Calculated properties

Formula; Case; Functional; Remark; Intrinsic-atomic-orbital (IAO) charge of Zn (ground state) [e]
amorphous In3GaZn2O8 with an amorphous HfO2 overlayer; "Zn atom (bonded to 5 O at 1.89 to 2.25 Å; 3.0 Å from the defect's centre; 1.1 Å into the amorphous In3GaZn2O8 from the interface) at an O vacancy with added NH (charge +6; 0.7 Å into the amorphous In3GaZn2O8 from the interface) in a stack"; HSE06 hybrid DFT; "one small model of the interface; includes a wider rearrangement of the stack; atoms move off their sites; the passivant doesn't stay bonded at the defect; a lower structure may be missing"; 1.52